Relaxed structures from a DFT study of an ordered monolayer of the thiol C6H5F9S (R-SH → RS* + H*, R = 1H,1H,2H,2H-perfluorohexyl, H* on a surface anion) on bare wurtzite ZnO(10-10)

They can include metastable forms, forms that only their symmetry keeps from distorting, and reference structures, such as a clean host or a free molecule. Many lattices were held, and may come from another functional. Learned potentials proposed many of the starting structures, and made any amorphous part.

A slab (6 C, 9 F, 5 H, 16 O, 1 S and 16 Zn atoms), relaxed in rev-vdW-DF2 with the first 16 atoms held:
53
Lattice="-3.2257 5.1962 0 -3.2257 -5.1962 0 0 0 36" pbc="T T F"
O -4.84 1.972 1
O -1.615 1.972 1
Zn -4.844 0.163 1.344
Zn -1.618 0.163 1.344
Zn -3.227 -2.618 1.815
Zn -3.227 2.578 1.815
O -3.231 -0.655 1.964
O -3.231 4.541 1.964
O -3.223 -3.255 3.765
O -3.223 1.941 3.765
Zn -3.227 -0.017 3.878
Zn -3.227 5.179 3.878
Zn -4.836 2.556 4.675
Zn -1.61 2.556 4.675
O -4.839 -0.666 4.758
O -1.613 -0.666 4.758
Zn -4.83 -0.023 6.648
O -1.594 1.936 6.591
O -4.871 1.956 6.597
Zn -1.627 -0.046 6.654
Zn -3.226 2.59 7.496
O -3.241 -0.711 7.585
O -3.215 4.581 7.627
Zn -3.24 -2.694 7.656
O -3.238 1.9 9.314
Zn -3.145 -0.07 9.446
Zn -0.086 -0.032 9.525
O -3.256 -3.232 9.645
O -4.831 -0.703 10.46
O -1.632 -0.677 10.454
Zn -1.743 2.414 10.548
Zn -4.75 2.593 10.47
H -4.759 -0.298 11.351
S -3.292 1.924 12.293
H -3.7 4.282 12.732
C -3.514 3.4 13.364
H -4.604 -1.475 13.702
H -4.422 3.214 13.956
C -2.308 3.585 14.283
F -5.752 0.765 14.414
H -2.171 2.697 14.921
C -5.704 -0.396 15.177
F -3.37 -0.155 15.502
F -0.441 -0.459 15.868
C -4.545 -0.239 16.209
F -4.503 2.13 16.424
F -4.506 -1.38 16.971
C -4.619 0.987 17.17
F -2.277 0.956 17.727
F -5.822 1.003 17.809
C -3.511 1.039 18.273
F -3.615 2.218 18.928
F -3.667 0.035 19.161

A slab (6 C, 9 F, 5 H, 16 O, 1 S and 16 Zn atoms), relaxed in rev-vdW-DF2 with the first 16 atoms held:
53
Lattice="6.4513 0 0 0 5.1962 0 0 0 36" pbc="T T F"
O 1.611 1.972 1
O 4.837 1.972 1
Zn 1.607 0.163 1.344
Zn 4.833 0.163 1.344
Zn 3.224 2.578 1.815
Zn 6.45 2.578 1.815
O 3.22 4.541 1.964
O 6.446 4.541 1.964
O 0.003 1.941 3.765
O 3.228 1.941 3.765
Zn 3.225 5.179 3.878
Zn 6.45 5.179 3.878
Zn 1.616 2.556 4.675
Zn 4.841 2.556 4.675
O 1.612 4.53 4.758
O 4.838 4.53 4.758
O 1.563 1.94 6.595
O 4.9 1.947 6.593
Zn 1.585 5.152 6.649
Zn 4.867 5.163 6.653
Zn 3.232 2.538 7.465
O 3.232 4.521 7.543
Zn 0.007 2.541 7.681
O 6.446 4.538 7.672
O 3.24 1.89 9.3
Zn 3.111 5.124 9.415
Zn 0.121 5.155 9.563
O 0.012 1.957 9.653
O 4.83 4.497 10.424
Zn 4.747 2.434 10.488
Zn 1.751 2.565 10.521
O 1.651 4.494 10.49
H 4.743 4.877 11.324
S 3.286 1.899 12.278
H 4.016 4.124 12.983
H 1.52 4.267 13.026
C 3.433 3.316 13.443
F 0.454 2.197 13.939
C 2.111 3.928 13.894
H 4.002 2.944 14.302
H 2.35 4.824 14.49
C 1.257 3 14.74
F 5.923 4.532 14.945
F 2.03 2.143 15.503
C 0.324 3.777 15.719
F 5.248 1.954 16.052
F 1.09 4.633 16.464
C 5.932 2.932 16.726
F 3.942 4.294 16.741
F 0.323 2.341 17.619
C 4.875 3.739 17.551
F 5.464 4.719 18.268
F 4.252 2.89 18.399

A slab (6 C, 9 F, 5 H, 16 O, 1 S and 16 Zn atoms), relaxed in rev-vdW-DF2 with the first 16 atoms held:
53
Lattice="6.4513 0 0 0 5.1962 0 0 0 36" pbc="T T F"
O 1.611 1.972 1
O 4.837 1.972 1
Zn 1.607 0.163 1.344
Zn 4.833 0.163 1.344
Zn 3.224 2.578 1.815
Zn 6.45 2.578 1.815
O 3.22 4.541 1.964
O 6.446 4.541 1.964
O 0.003 1.941 3.765
O 3.228 1.941 3.765
Zn 3.225 5.179 3.878
Zn 6.45 5.179 3.878
Zn 1.616 2.556 4.675
Zn 4.841 2.556 4.675
O 1.612 4.53 4.758
O 4.838 4.53 4.758
O 1.617 1.935 6.583
O 4.847 1.946 6.608
Zn 1.607 5.15 6.651
Zn 4.84 5.155 6.655
Zn 0.028 2.544 7.572
Zn 3.212 2.544 7.563
O 0.003 4.531 7.614
O 3.218 4.531 7.602
O 0.061 1.924 9.483
O 3.205 1.926 9.471
Zn 3.259 5.142 9.499
Zn 6.39 5.146 9.517
Zn 4.861 2.676 10.137
O 1.603 4.438 10.418
O 4.821 4.527 10.449
Zn 1.647 2.44 10.656
H 1.552 4.941 11.306
H 3.843 0.534 12.253
S 1.55 1.359 12.624
C 3.313 1.049 13.071
H 3.811 2.009 13.274
F 5.264 4.11 13.74
H 2.74 4.449 14.174
C 3.326 0.175 14.33
F 5.561 0.891 14.708
C 4.746 4.978 14.692
H 2.876 0.716 15.177
F 0.461 3.095 15.668
F 4.149 3.11 16.02
C 4.873 4.277 16.078
C 6.324 3.944 16.56
F 0.612 5.094 16.617
F 4.295 5.085 17.023
C 6.427 3.286 17.976
F 5.665 2.175 18.064
F 1.268 2.942 18.191
F 6.048 4.154 18.939

A slab (6 C, 9 F, 5 H, 16 O, 1 S and 16 Zn atoms), relaxed in rev-vdW-DF2 with the first 16 atoms held:
53
Lattice="6.4513 0 0 0 5.1962 0 0 0 36" pbc="T T F"
O 1.611 1.972 1
O 4.837 1.972 1
Zn 1.607 0.163 1.344
Zn 4.833 0.163 1.344
Zn 3.224 2.578 1.815
Zn 6.45 2.578 1.815
O 3.22 4.541 1.964
O 6.446 4.541 1.964
O 0.003 1.941 3.765
O 3.228 1.941 3.765
Zn 3.225 5.179 3.878
Zn 6.45 5.179 3.878
Zn 1.616 2.556 4.675
Zn 4.841 2.556 4.675
O 1.612 4.53 4.758
O 4.838 4.53 4.758
O 1.562 1.943 6.595
O 4.901 1.948 6.59
Zn 1.582 5.157 6.65
Zn 4.865 5.167 6.652
Zn 3.232 2.545 7.458
O 3.23 4.525 7.54
Zn 0.005 2.546 7.679
O 6.443 4.542 7.672
O 3.253 1.892 9.291
Zn 3.106 5.129 9.411
O 0.013 1.961 9.647
Zn 0.107 5.159 9.567
O 4.819 4.511 10.439
Zn 4.755 2.458 10.482
Zn 1.761 2.562 10.502
O 1.644 4.486 10.473
H 4.705 4.878 11.343
S 3.3 1.847 12.24
H 1.454 4.164 13.074
H 3.885 4.017 13.23
C 3.309 3.136 13.551
C 1.871 3.544 13.888
H 1.242 2.648 14.016
H 3.807 2.691 14.423
F 6.388 0.469 14.696
F 2.598 0.277 15.094
C 1.832 4.321 15.19
F 6.028 3.658 15.571
C 0.397 4.756 15.626
F 2.375 3.564 16.205
F 4.726 1.473 16.596
C 0.27 0.19 17.053
F 1.065 1.3 17.107
C 5.281 0.62 17.487
F 4.482 4.735 17.614
F 0.699 4.486 17.984
F 5.365 1.242 18.684

A slab (12 C, 18 F, 10 H, 40 O, 2 S and 40 Zn atoms), relaxed in rev-vdW-DF2 with the first 40 atoms held:
122
Lattice="-12.9026 5.1962 0 -3.2257 -5.1962 0 0 0 36" pbc="T T F"
O -8.066 -3.225 1
O -4.84 -3.225 1
O -14.517 1.971 1
O -11.291 1.972 1
O -8.066 1.972 1
Zn -14.521 0.163 1.344
Zn -11.295 0.163 1.344
Zn -8.07 0.163 1.344
Zn -4.844 0.163 1.344
Zn -1.618 0.163 1.344
Zn -6.453 -2.618 1.815
Zn -3.227 -2.618 1.815
Zn -12.904 2.578 1.815
Zn -9.678 2.578 1.815
Zn -6.453 2.578 1.815
O -12.908 -0.656 1.964
O -9.682 -0.656 1.964
O -6.457 -0.656 1.964
O -3.231 -0.656 1.964
O -12.908 4.541 1.964
O -6.449 -3.256 3.765
O -3.223 -3.256 3.765
O -12.9 1.941 3.765
O -9.674 1.941 3.765
O -6.449 1.941 3.765
Zn -12.903 -0.017 3.878
Zn -9.678 -0.017 3.878
Zn -6.452 -0.017 3.878
Zn -3.227 -0.017 3.878
Zn -12.903 5.179 3.878
Zn -8.061 -2.64 4.675
Zn -4.836 -2.64 4.675
Zn -14.513 2.556 4.675
Zn -11.287 2.556 4.675
Zn -8.061 2.556 4.675
O -11.29 -0.666 4.758
O -8.065 -0.666 4.758
O -4.839 -0.666 4.758
O -1.613 -0.666 4.758
O -11.29 4.53 4.758
O -4.806 -3.26 6.585
O -8.074 -3.232 6.583
Zn -14.505 -0.016 6.642
Zn -4.821 -0.016 6.64
O -11.289 1.911 6.572
O -14.54 1.96 6.589
Zn -11.289 -0.079 6.667
Zn -8.075 -0.023 6.662
Zn -1.619 -0.044 6.65
O -8.055 1.967 6.65
Zn -6.433 -2.603 7.49
Zn -12.9 2.592 7.489
Zn -3.228 -2.683 7.641
O -12.925 -0.718 7.581
O -3.234 -0.701 7.581
O -6.43 -0.617 7.599
Zn -9.722 2.491 7.607
Zn -6.414 2.577 7.615
O -12.886 4.583 7.624
O -9.673 -0.632 7.654
O -6.429 -3.287 9.307
O -12.935 1.92 9.311
Zn -3.13 -0.056 9.442
Zn -12.834 -0.035 9.427
Zn -6.513 -0.022 9.486
Zn -0.073 -0.025 9.52
O -3.224 -3.224 9.618
Zn -9.674 -0.066 9.637
O -9.769 1.956 9.59
O -6.37 1.955 9.581
Zn -8.066 2.693 10.179
O -8.037 -0.66 10.433
O -4.81 -0.693 10.441
Zn -4.918 -2.778 10.524
Zn -7.901 -2.579 10.48
O -11.334 -0.643 10.465
O -1.621 -0.641 10.463
Zn -11.444 2.422 10.544
Zn -14.435 2.629 10.481
O -11.275 4.492 10.453
H -4.78 -0.295 11.337
H -14.417 -0.321 11.352
S -6.382 -3.238 12.298
S -13.022 1.998 12.305
H -7.799 -0.738 12.429
F -8.898 1.41 12.737
H -12.953 4.391 12.76
F -10.57 -1.75 13.34
H -5.338 -1.29 13.289
H -2.359 -1.254 13.312
F -6.132 1.041 13.387
C -13.135 3.492 13.366
F -10.048 3.845 13.43
C -6.26 -1.847 13.508
C -7.479 -0.922 13.474
C -1.602 -1.597 14.039
H -8.32 -1.37 14.022
C -8.386 1.415 14.02
C -7.181 0.426 14.076
H -12.349 3.395 14.125
C -8.065 2.903 14.37
H -1.92 -2.567 14.452
H -6.134 -2.306 14.5
C -12.528 -1.365 14.568
F -4.327 -4.563 14.723
F -12.103 -0.112 14.824
F -9.359 0.951 14.859
F -3.757 0.242 15.023
C -1.543 -0.598 15.181
F -6.784 0.324 15.392
F -10.546 -2.232 15.512
F -10.084 3.425 15.591
C -2.906 -0.382 15.902
F -0.636 -1.012 16.142
F -3.435 -1.611 16.196
F -7.89 -3.203 16.877
F -5.245 -3.675 17.069
C -2.854 0.449 17.228
F -5.159 0.029 17.748
C -4.233 1.011 17.703
F -2.367 -0.344 18.223
F -4.091 1.533 18.942

A slab (12 C, 18 F, 10 H, 40 O, 2 S and 40 Zn atoms), relaxed in rev-vdW-DF2 with the first 40 atoms held:
122
Lattice="-12.9026 5.1962 0 -3.2257 -5.1962 0 0 0 36" pbc="T T F"
O -8.066 -3.225 1
O -4.84 -3.225 1
O -14.517 1.971 1
O -11.291 1.972 1
O -8.066 1.972 1
Zn -14.521 0.163 1.344
Zn -11.295 0.163 1.344
Zn -8.07 0.163 1.344
Zn -4.844 0.163 1.344
Zn -1.618 0.163 1.344
Zn -6.453 -2.618 1.815
Zn -3.227 -2.618 1.815
Zn -12.904 2.578 1.815
Zn -9.678 2.578 1.815
Zn -6.453 2.578 1.815
O -12.908 -0.656 1.964
O -9.682 -0.656 1.964
O -6.457 -0.656 1.964
O -3.231 -0.656 1.964
O -12.908 4.541 1.964
O -6.449 -3.256 3.765
O -3.223 -3.256 3.765
O -12.9 1.941 3.765
O -9.674 1.941 3.765
O -6.449 1.941 3.765
Zn -12.903 -0.017 3.878
Zn -9.678 -0.017 3.878
Zn -6.452 -0.017 3.878
Zn -3.227 -0.017 3.878
Zn -12.903 5.179 3.878
Zn -8.061 -2.64 4.675
Zn -4.836 -2.64 4.675
Zn -14.513 2.556 4.675
Zn -11.287 2.556 4.675
Zn -8.061 2.556 4.675
O -11.29 -0.666 4.758
O -8.065 -0.666 4.758
O -4.839 -0.666 4.758
O -1.613 -0.666 4.758
O -11.29 4.53 4.758
O -8.058 -3.232 6.64
O -4.842 -3.236 6.579
Zn -11.28 -0.009 6.642
Zn -1.59 -0.019 6.645
O -14.469 1.932 6.582
O -8.065 1.913 6.573
O -11.315 1.966 6.596
Zn -8.057 -0.078 6.668
Zn -14.522 -0.046 6.654
Zn -4.849 -0.027 6.664
Zn -3.195 -2.603 7.477
Zn -9.673 2.607 7.489
Zn -6.417 -2.623 7.596
O -9.698 -0.72 7.572
O -12.884 -0.601 7.635
O -3.203 -0.621 7.597
Zn -6.493 2.49 7.605
O -12.908 4.488 7.589
O -6.445 -0.635 7.66
Zn -12.905 2.505 7.667
O -3.171 -3.295 9.288
O -9.702 1.93 9.31
Zn -9.597 -0.022 9.409
Zn -12.802 5.132 9.45
O -6.394 -3.267 9.542
Zn -12.979 -0.013 9.537
Zn -3.306 -0.049 9.496
O -6.529 1.943 9.585
Zn -6.424 -0.081 9.66
O -12.909 1.981 9.662
Zn -8.061 -2.494 10.169
Zn -4.703 -2.63 10.419
O -11.259 -0.697 10.438
O -4.804 -0.708 10.462
O -1.588 -0.694 10.455
O -8.107 -0.638 10.454
Zn -8.194 2.42 10.535
Zn -11.189 2.619 10.498
O -11.296 4.548 10.483
Zn -1.722 -2.75 10.557
H -11.149 -0.315 11.335
H -1.549 -0.272 11.341
S -3.293 -3.334 12.264
S -9.708 2.014 12.318
H -12.696 -0.785 12.67
H -4.147 -1.111 12.764
F -6.539 -1.691 12.979
H -11.862 4.132 12.968
F -6.228 -3.873 13.228
C -9.791 3.57 13.3
F -9.049 -2.483 13.428
C -3.753 -1.937 13.374
C -11.182 3.93 13.812
C -6.16 -2.649 13.893
H -2.846 -1.597 13.887
F -12.41 1.871 13.986
H -9.084 3.464 14.134
F -5.442 0.718 14.32
C -4.767 -2.376 14.435
H -14.322 -0.324 14.379
C -5.454 2.059 14.572
C -11.816 2.895 14.719
F -0.825 -0.89 14.843
H -4.429 -3.28 14.964
C -7.244 -2.696 15.01
H -4.861 -1.57 15.182
F -7.694 1.672 15.259
F -14.673 1.892 15.453
F -10.887 2.304 15.547
F -7.331 -1.454 15.583
C -6.57 2.323 15.636
C -12.925 3.507 15.629
F -10.075 -1.554 15.728
F -6.815 -3.582 15.97
C -13.85 2.493 16.372
F -12.325 4.31 16.563
F -2.61 -1.066 16.94
F -6.195 1.866 16.852
F -13.093 1.532 16.973
C -1.878 -2.082 17.464
F -2.73 -3.038 17.902
F -1.171 -1.619 18.512

A slab (12 C, 18 F, 10 H, 40 O, 2 S and 40 Zn atoms), relaxed in rev-vdW-DF2 with the first 40 atoms held:
122
Lattice="3.2257 10.3924 0 -6.4513 5.1962 0 0 0 36" pbc="T T F"
O -1.615 1.972 1
O -4.84 7.168 1
O -1.615 7.168 1
O 1.611 7.168 1
O -1.615 12.364 1
Zn -4.844 5.359 1.344
Zn -1.618 5.359 1.344
Zn 1.607 5.359 1.344
Zn -1.618 10.555 1.344
Zn 1.607 10.555 1.344
Zn -0.001 2.578 1.815
Zn -3.227 7.774 1.815
Zn -0.001 7.774 1.815
Zn -3.227 12.97 1.815
Zn -0.001 12.97 1.815
O -3.231 4.541 1.964
O -0.005 4.541 1.964
O -3.231 9.737 1.964
O -0.005 9.737 1.964
O -3.231 14.933 1.964
O 0.003 1.941 3.765
O -3.223 7.137 3.765
O 0.003 7.137 3.765
O -3.223 12.333 3.765
O 0.003 12.333 3.765
Zn -3.227 5.179 3.878
Zn -0.001 5.179 3.878
Zn -3.227 10.376 3.878
Zn -0.001 10.376 3.878
Zn -3.227 15.572 3.878
Zn -1.61 2.556 4.675
Zn -4.836 7.752 4.675
Zn -1.61 7.752 4.675
Zn 1.616 7.752 4.675
Zn -1.61 12.948 4.675
O -4.839 4.53 4.758
O -1.613 4.53 4.758
O -4.839 9.726 4.758
O -1.613 9.726 4.758
O 1.612 9.726 4.758
O -1.672 1.968 6.598
Zn -1.635 5.176 6.646
O -4.832 7.127 6.581
O 1.591 7.13 6.573
O -1.616 7.162 6.638
Zn 1.59 10.385 6.64
O -1.551 12.334 6.598
Zn -4.821 5.143 6.653
Zn -4.822 10.344 6.659
Zn -1.606 10.349 6.661
Zn -0.018 2.566 7.496
Zn -3.211 12.943 7.483
O -3.245 14.924 7.536
O -0.021 4.556 7.581
Zn -3.264 7.727 7.609
Zn 0.028 7.757 7.584
O -3.213 9.699 7.587
O -3.214 4.545 7.657
O 0.013 9.748 7.655
Zn -0.004 12.945 7.696
O -0.036 1.913 9.329
O -3.214 12.311 9.308
Zn -6.373 5.144 9.411
Zn 0.078 5.127 9.464
O 0.021 7.128 9.544
Zn -3.22 10.347 9.513
Zn -0.081 10.412 9.529
Zn -3.336 5.118 9.563
O -3.295 7.112 9.58
O 0.006 12.389 9.692
Zn -1.643 7.927 10.144
O -4.9 4.493 10.431
O -4.824 9.738 10.388
O 1.606 9.672 10.409
O -1.607 4.503 10.482
Zn 1.695 7.549 10.495
Zn -4.963 7.814 10.497
O -1.615 9.764 10.48
Zn -1.504 2.411 10.569
Zn -1.767 12.959 10.561
H 1.656 9.942 11.349
H -1.573 4.817 11.409
H -5.815 5.182 12.245
H -3.668 10.266 12.303
S 0.053 2.35 12.395
S -3.385 12.689 12.371
H -1.249 10.694 12.68
F -3.696 4.01 13.109
C -5.994 5.881 13.077
C -3.347 10.989 13.066
H -3.947 6.577 13.365
F -1.919 8.329 13.45
C -1.924 10.731 13.551
H -0.384 0.344 13.698
C -4.717 6.012 13.919
H -4.063 10.974 13.9
F 0.584 9.631 14.017
H -1.596 11.541 14.224
C -4.115 4.662 14.263
C -1.768 9.427 14.298
F -1.856 5.325 14.459
F 0.349 7.088 14.542
F -2.286 2.452 14.787
H -4.912 6.563 14.852
F -1.808 14.234 14.882
C -0.364 9.315 14.967
C -2.868 4.749 15.191
F -2.721 9.289 15.285
F 0.032 3.759 15.556
C 0.02 7.931 15.569
C -2.349 3.395 15.778
F 2.255 8.669 16.049
F -0.295 10.256 15.961
F -3.164 5.566 16.247
F -1.043 7.411 16.246
C -0.937 3.459 16.449
C 1.225 7.961 16.565
F -3.223 2.964 16.732
F 1.64 6.692 16.786
F -0.66 2.243 16.978
F -0.922 4.38 17.437
F 0.863 8.507 17.743

A slab (6 C, 9 F, 5 H, 24 O, 1 S and 24 Zn atoms), relaxed in rev-vdW-DF2 with the first 24 atoms held:
69
Lattice="9.677 0 0 0 5.1962 0 0 0 36" pbc="T T F"
O 1.611 1.972 1
O 4.837 1.972 1
O 8.062 1.972 1
Zn 1.607 0.163 1.344
Zn 4.833 0.163 1.344
Zn 8.059 0.163 1.344
Zn 3.224 2.578 1.815
Zn 6.45 2.578 1.815
Zn 9.676 2.578 1.815
O 3.22 4.541 1.964
O 6.446 4.541 1.964
O 9.671 4.541 1.964
O 0.003 1.941 3.765
O 3.228 1.941 3.765
O 6.454 1.941 3.765
Zn -0.001 5.179 3.878
Zn 3.225 5.179 3.878
Zn 6.45 5.179 3.878
Zn 1.616 2.556 4.675
Zn 4.841 2.556 4.675
Zn 8.067 2.556 4.675
O 1.612 4.53 4.758
O 4.838 4.53 4.758
O 8.064 4.53 4.758
O 1.571 1.926 6.569
O 4.874 1.941 6.568
O 8.082 1.95 6.641
Zn 4.855 5.162 6.644
Zn 1.567 5.141 6.659
Zn 8.094 5.151 6.675
Zn 3.217 2.542 7.461
O 3.229 4.517 7.528
Zn 0.036 2.542 7.645
Zn 6.442 2.556 7.573
O 6.451 4.543 7.625
O 9.673 4.532 7.682
O 3.226 1.885 9.287
Zn 3.078 5.125 9.397
O 6.397 1.959 9.537
Zn 6.54 5.172 9.505
O 0.08 1.919 9.595
Zn 0.038 5.11 9.684
Zn 8.093 2.69 10.174
Zn 4.725 2.464 10.447
O 4.814 4.502 10.369
Zn 1.763 2.567 10.523
O 1.661 4.48 10.49
O 8.043 4.541 10.499
H 4.761 4.856 11.283
S 3.359 1.825 12.258
F 6.508 2.675 12.776
F 5.774 4.75 13.135
H 3.38 4.1 13.16
F 9.067 3.348 13.313
F 8.346 0.261 13.454
C 3.511 3.091 13.579
C 6.041 3.538 13.755
C 8.563 4.307 14.148
H 2.662 2.909 14.254
C 4.791 2.991 14.421
F 1.088 5.099 14.537
H 4.996 1.95 14.715
C 7.21 3.803 14.753
C 0.008 4.615 15.195
H 4.641 3.573 15.346
F 7.452 2.642 15.441
F 6.771 4.749 15.651
F 0.379 3.489 15.854
F 9.291 0.34 16.099

A slab (6 C, 9 F, 5 H, 24 O, 1 S and 24 Zn atoms), relaxed in rev-vdW-DF2 with the first 24 atoms held:
69
Lattice="-6.4513 5.1962 0 -3.2257 -5.1962 0 0 0 36" pbc="T T F"
O -4.84 -3.225 1
O -8.066 1.972 1
O -4.84 1.972 1
Zn -8.07 0.163 1.344
Zn -4.844 0.163 1.344
Zn -1.618 0.163 1.344
Zn -3.227 -2.618 1.815
Zn -6.453 2.578 1.815
Zn -3.227 2.578 1.815
O -6.457 -0.655 1.964
O -3.231 -0.655 1.964
O -6.457 4.541 1.964
O -3.223 -3.256 3.765
O -6.449 1.941 3.765
O -3.223 1.941 3.765
Zn -6.452 -0.017 3.878
Zn -3.227 -0.017 3.878
Zn -6.452 5.179 3.878
Zn -4.836 -2.64 4.675
Zn -8.061 2.556 4.675
Zn -4.836 2.556 4.675
O -8.065 -0.666 4.758
O -4.839 -0.666 4.758
O -1.613 -0.666 4.758
O -4.837 -3.29 6.568
Zn -4.829 -0.016 6.639
O -8.059 1.964 6.644
O -4.854 1.96 6.581
Zn -1.61 -0.082 6.664
Zn -8.079 -0.026 6.661
Zn -3.216 2.586 7.496
Zn -3.272 -2.703 7.602
O -3.248 -0.718 7.572
O -6.436 -0.626 7.595
Zn -6.421 2.571 7.61
O -6.449 4.556 7.65
O -3.23 1.921 9.323
Zn -3.142 -0.033 9.416
Zn -6.527 -0.044 9.486
O -3.321 -3.252 9.577
O -6.387 1.935 9.564
Zn -6.457 5.122 9.632
Zn -1.624 -2.52 10.163
O -8.053 -0.665 10.442
O -4.812 -0.704 10.42
O -1.656 -0.666 10.456
Zn -4.732 2.611 10.494
Zn -4.965 -2.758 10.556
H -4.716 -0.305 11.31
S -3.284 1.895 12.283
H -7.425 -0.57 12.383
F -8.71 1.421 12.823
H -5.79 -0.243 13.027
F -6.665 2.19 13.222
F -3.369 -1.396 13.295
C -6.779 -0.662 13.278
F -1.342 -0.571 13.577
C -6.658 -2.129 13.694
C -7.773 1.621 13.813
C -2.364 -1.186 14.191
H -4.332 2.744 14.237
H -5.79 -2.301 14.347
C -7.351 0.221 14.366
C -1.916 -2.546 14.824
F -8.47 -0.347 14.939
F -2.838 -0.385 15.172
F -3.02 -3.09 15.419
F -6.438 0.426 15.387
F -7.437 2.933 15.778

A slab (6 C, 9 F, 5 H, 24 O, 1 S and 24 Zn atoms), relaxed in rev-vdW-DF2 with the first 24 atoms held:
69
Lattice="-6.4513 5.1962 0 -3.2257 -5.1962 0 0 0 36" pbc="T T F"
O -4.84 -3.225 1
O -8.066 1.972 1
O -4.84 1.972 1
Zn -8.07 0.163 1.344
Zn -4.844 0.163 1.344
Zn -1.618 0.163 1.344
Zn -3.227 -2.618 1.815
Zn -6.453 2.578 1.815
Zn -3.227 2.578 1.815
O -6.457 -0.655 1.964
O -3.231 -0.655 1.964
O -6.457 4.541 1.964
O -3.223 -3.256 3.765
O -6.449 1.941 3.765
O -3.223 1.941 3.765
Zn -6.452 -0.017 3.878
Zn -3.227 -0.017 3.878
Zn -6.452 5.179 3.878
Zn -4.836 -2.64 4.675
Zn -8.061 2.556 4.675
Zn -4.836 2.556 4.675
O -8.065 -0.666 4.758
O -4.839 -0.666 4.758
O -1.613 -0.666 4.758
O -4.829 -3.276 6.576
Zn -8.075 -0.013 6.643
O -4.852 1.941 6.579
O -8.067 1.973 6.644
Zn -1.62 -0.067 6.664
Zn -4.823 -0.041 6.655
Zn -3.223 2.556 7.521
Zn -3.272 -2.651 7.601
O -3.228 -0.679 7.608
O -6.465 -0.644 7.581
Zn -6.417 2.547 7.595
O -6.436 4.537 7.63
O -3.23 1.932 9.358
Zn -6.367 -0.105 9.476
Zn -3.232 -0.046 9.547
Zn -0.079 -0.015 9.511
O -3.304 -3.243 9.572
O -6.414 1.908 9.558
Zn -1.627 -2.487 10.133
O -8.079 -0.72 10.407
Zn -4.976 -2.584 10.536
O -4.827 -0.651 10.451
O -1.612 -0.647 10.457
Zn -4.772 2.321 10.563
H -8.038 -0.453 11.348
S -3.361 2.538 12.404
H -3.802 -0.54 12.492
H -2.089 -0.114 12.581
F -3.059 -3.123 12.975
F -7.5 3.005 13.1
C -3.018 -0.158 13.172
F -6.803 0.46 13.435
C -3.387 1.228 13.686
C -2.177 -2.484 13.828
F -8.806 -0.358 13.847
H -4.389 1.242 14.138
C -2.829 -1.148 14.297
C -7.758 0.304 14.39
H -2.666 1.572 14.443
F -4.034 -1.461 14.904
C -8.2 1.7 14.938
F -2.004 -0.64 15.289
F -7.254 -0.434 15.396
F -7.131 2.215 15.613
F -2.777 -3.701 15.807
